Calculated properties

LaRuSi (P4/nmm), partner: MgO(001)
functional: r²SCAN
work of adhesion to MgO(001) (r2SCAN): 0.28 J/m^2
Wad/W_coh on MgO(001) (r2SCAN): 0.33
γ_int with MgO(001) (r²SCAN): 1.24 J/m^2